DFT results

| Formula | Space group | Functional | Result |
|---|---|---|---|
| Zn₂Ga₈Al₃ | Cmmm, #65 | r2SCAN meta-GGA | resistivity times mean free path along worst axis 10.7 ×10⁻¹⁶ Ω m² |
| YRh₂Pt | R-3m, #166 | r2SCAN meta-GGA | resistivity times mean free path along worst axis 19.3 ×10⁻¹⁶ Ω m² |
| Ca₂Ag₃AlSn₄ | P-4m2, #115 | r2SCAN meta-GGA | resistivity times mean free path along worst axis 213 ×10⁻¹⁶ Ω m² |
| HfTi₃As₄ | P3m1, #156 | r2SCAN meta-GGA | resistivity times mean free path along worst axis 37.3 ×10⁻¹⁶ Ω m² |
| Ti₄VS₈ | R-3m, #166 | r2SCAN meta-GGA | resistivity times mean free path along worst axis 146 ×10⁻¹⁶ Ω m²; spin polarisation of current -99 % |
| MgGa₂Sn₂ | P4/mbm, #127 | r2SCAN meta-GGA | resistivity times mean free path along worst axis 11.8 ×10⁻¹⁶ Ω m² |
| SrAg₂GaSn | I4mm, #107 | r2SCAN meta-GGA | resistivity times mean free path along worst axis 16.4 ×10⁻¹⁶ Ω m² |
| CaLaPt2 | Amm2 | r2SCAN meta-GGA | resistivity times mean free path along worst axis 20.8 ×10⁻¹⁶ Ω m² |
| PdAu4In2 | Cmmm | r2SCAN meta-GGA | resistivity times mean free path along worst axis 14.3 ×10⁻¹⁶ Ω m² |
| Cu2PdSnS4 | I-42m | r2SCAN meta-GGA | resistivity times mean free path along worst axis 18.7 ×10⁻¹⁶ Ω m²; spin polarisation of current 1 % |
| Sr₂Au₆Ga₃ | R-3c, #167 | r2SCAN meta-GGA | resistivity times mean free path along worst axis 33.2 ×10⁻¹⁶ Ω m² |
| Ta₂Nb₃C₄ | C2/m, #12 | r2SCAN meta-GGA | resistivity times mean free path along worst axis 23.0 ×10⁻¹⁶ Ω m² |
| Ca₂Zn₅Al | Cmcm, #63 | r2SCAN meta-GGA | resistivity times mean free path along worst axis 24.3 ×10⁻¹⁶ Ω m² |
| CsTcBr6 | C2/m | r2SCAN+rVV10 | resistivity times mean free path along worst axis 307 ×10⁻¹⁶ Ω m²; spin polarisation of current 6 % |
| Ti₈VSb₂ | Immm, #71 | r2SCAN meta-GGA | resistivity times mean free path along worst axis 46.0 ×10⁻¹⁶ Ω m² |
| Au₄InGa₂ | R-3m, #166 | r2SCAN meta-GGA | resistivity times mean free path along worst axis 12.2 ×10⁻¹⁶ Ω m² |
| TiTa₄Nb₄ | I4/mmm, #139 | r2SCAN meta-GGA | resistivity times mean free path along worst axis 9.92 ×10⁻¹⁶ Ω m² |
| Nb₄Ru₅Ir | P-1, #2 | r2SCAN meta-GGA | resistivity times mean free path along worst axis 18.6 ×10⁻¹⁶ Ω m² |
| SrBiSb | Cmcm, #63 | r2SCAN+rVV10 | resistivity times mean free path along worst axis 143 ×10⁻¹⁶ Ω m² |
| MgNiAs | P4/nmm, #129 | r2SCAN meta-GGA | resistivity times mean free path along worst axis 17.3 ×10⁻¹⁶ Ω m² |
| Ba₂CuIn₃ | Cm, #8 | r2SCAN meta-GGA | resistivity times mean free path along worst axis 27.1 ×10⁻¹⁶ Ω m²; spin polarisation of current 14 % |
| Mn5Rh | Cmmm | r2SCAN meta-GGA | resistivity times mean free path along worst axis 32.6 ×10⁻¹⁶ Ω m²; spin polarisation of current -9 % |
| TaAu₃ | P4/mmm, #123 | r2SCAN meta-GGA | resistivity times mean free path along worst axis 14.0 ×10⁻¹⁶ Ω m² |
| FePd₂Pt₆ | P4₂/mnm, #136 | r2SCAN meta-GGA | resistivity times mean free path along worst axis 9.57 ×10⁻¹⁶ Ω m²; spin polarisation of current 15 % |